At the DD-PBE0 on HSE06 geometries level, Ta on Hf's site in HfO2 in Pca21 (charge 0, spin 1/2, about C1 symmetry, nucleus: Hf with 7 O at 2.04 to 2.23 Å, 3.5 Å from the atom with the most spin) (remark: hardly checked against measurements for such a metal; the electron may be partly the host's own; the isotropic part lacks core polarization) shows an isotropic ¹⁷⁷Hf hyperfine coupling a of 8.14 MHz and an axial ¹⁷⁷Hf hyperfine coupling b (A∥ = a + 2b) of 0.27 MHz.